Calculated properties

* SnSi4C5 (P3m1), under +3.38% shear between [1-100] and [11-20]: DFT (r2SCAN) conduction-band effective mass 0.34 m_e
* CrMoO6, two-dimensional crystal, in-plane ε_xx = ε_yy = +0.5%: LDA+U conduction-band effective mass 0.81 m_e
* 10H-silicon carbide (P3m1), uniaxial strain ε = +1.2% along [1-100]: DFT (PBE) conduction-band effective mass 0.49 m_e; vs measured: unstrained SiC (phase not stated): electron mass = 0.6 m_e
* tetragonal strontium magnesium tungstate, uniaxial strain ε = +1% along [001]: DFT (LDA) conduction-band effective mass 1.14 m_e